DFT results

* reaction Ru(CH2CHCH2)2(cod)* → Ru(CH2CHCH2)(cod)* + CH2CHCH2* on Ru(0001) precovered with 7.5 O per nm², 1.59 nm² cell, cod: 1,5-cyclooctadiene: harmonic transition-state theory on r2SCAN+rVV10//rev-vdW-DF2 (remark: the same calculation in rev-vdW-DF2 missed its lab check on clean surfaces' barriers; the saddle is mainly another motion than the bond's breaking; may be too fast, as any rise to the separated fragments isn't counted) log10 of the rate constant of the forward reaction in s⁻¹ at 200 °C -1.4, log10 of the rate constant of the forward reaction in s⁻¹ at 300 °C 1.2, log10 of the rate constant of the forward reaction in s⁻¹ at 400 °C 3.0
* the reaction Rh(cod)* → Rh* + cod* on Rh(100), cod: 1,5-cyclooctadiene: harmonic transition-state theory on RPBE//rev-vdW-DF2 (remark: the path may rise further; only an estimate, as no saddle converged) log10 of the rate constant of the forward reaction in s⁻¹ at 200 °C -5.8, log10 of the rate constant of the forward reaction in s⁻¹ at 300 °C -2.6, log10 of the rate constant of the forward reaction in s⁻¹ at 400 °C -0.3, common logarithm of the rate constant of the back reaction in s⁻¹ per site, at 300 °C and unit coverages 6.3